{"compound": "In2AlPAs2", "space_group": "P3m1", "method": "GGA-PBE", "electron effective mass [m₀]": 0.03}
{"compound": "Ge2Hf3SiN8", "space_group": "Pm", "method": "LAK", "electron effective mass [m₀]": 0.48}
{"compound": "diantimony tritelluride", "space_group": "R-3m", "system": "two-dimensional structure, 2-layer slab", "method": "r²SCAN+D3(BJ)", "electron effective mass [m₀]": 0.49}
{"compound": "ordered W0.5Mo0.5S1.5Se0.5", "space_group": "Cm", "system": "two-dimensional structure, 2-layer slab", "method": "GGA-PBE", "electron effective mass [m₀]": 0.41}
{"compound": "ordered Mo0.5W0.5O2Cl2", "space_group": "Pm", "method": "rev-vdW-DF2", "remark": "doubtful", "electron effective mass [m₀]": 0.99}
{"compound": "BiSbTe3", "space_group": "R3m", "system": "two-dimensional structure, 1L", "method": "PBE+rVV10L", "electron effective mass [m₀]": 0.09}
{"compound": "GaScAl2O6", "space_group": "R3", "method": "GGA-PBEsol", "electron effective mass [m₀]": 0.46}
{"compound": "ordered Mg0.4Cd0.4Hg0.2S0.2Se0.8", "space_group": "Pm", "method": "GGA-PBEsol", "electron effective mass [m₀]": 0.08}
{"compound": "ordered NaTa0.5Nb0.5O3", "space_group": "R3", "method": "GGA-PBE", "electron effective mass [m₀]": 0.71}
{"compound": "Cd3Se2S", "space_group": "Cmc21", "method": "r²SCAN", "electron effective mass [m₀]": 0.11}
{"compound": "ordered Cs0.5Rb0.5O", "space_group": "Imm2", "method": "PBE+D3", "electron effective mass [m₀]": 0.60}
{"compound": "GeH", "space_group": "P-3m1", "system": "sheet, 1 layer", "method": "rev-vdW-DF2", "electron effective mass [m₀]": 0.05}
{"compound": "BaSrZrSnO6", "space_group": "I-4", "method": "GGA-PBE", "electron effective mass [m₀]": 0.48}
{"compound": "BiSbSeTe2", "space_group": "Pm", "method": "GGA-PBE", "electron effective mass [m₀]": 0.14}
{"compound": "TlBiSSe", "space_group": "C2/m", "method": "GGA-PBE", "electron effective mass [m₀]": 0.14}
{"compound": "zinc silicon nitride", "space_group": "R3m", "method": "GLLB-SC", "electron effective mass [m₀]": 0.26}
{"compound": "Sn2ZrPtS4Se4", "system": "sheet", "method": "GGA-PBE", "electron effective mass [m₀]": 0.40}
{"compound": "HfZrTiGeO8", "space_group": "I-4", "method": "GGA-PBEsol", "electron effective mass [m₀]": 2.22}
{"compound": "GaSe", "space_group": "C2/m", "method": "rev-vdW-DF2", "electron effective mass [m₀]": 0.23, "observed": "GaSe (phase not stated): electron mass 1.6 m_e (along c, indirect-gap conduction band minimum)"}
{"compound": "ordered Cd0.8Hg0.2Te", "space_group": "I-4", "method": "r²SCAN+D4", "electron effective mass [m₀]": 0.07}
{"compound": "Sn2BiSb3Te8", "space_group": "Pm", "system": "two-dimensional structure, 2-layer slab", "method": "rev-vdW-DF2", "electron effective mass [m₀]": 0.10}
{"compound": "ordered Sn0.25Si0.25Ge0.5O2", "space_group": "P-1", "method": "r²SCAN", "electron effective mass [m₀]": 0.28}
{"compound": "rhombohedral indium(II) selenide", "system": "two-dimensional structure, 1L", "method": "LDA", "electron effective mass [m₀]": 0.17}
{"compound": "Na3AuO", "space_group": "Pm-3m", "method": "GGA-PBEsol", "electron effective mass [m₀]": 0.23}